Task: estimate the hybrid DFT (HSE06) result for the Zn-vacancy pair (ZnGa–VAs) in GaAs (charge +1, spin 1/2, about Cs symmetry, nucleus: As with 4 Ga at 2.45 to 2.47 Å, 2.46 Å from the atom with the most spin, mean of 2 alike) (remark: this charge is never the stable one; the isotropic part lacks core polarization; in a test radical the isotropic part was over 25% off the all-electron value).
Answer: ⁷⁵As isotropic hfcc 31.0 MHz and b(⁷⁵As) (anisotropic hf term, A∥ = a + 2b) 12.5 MHz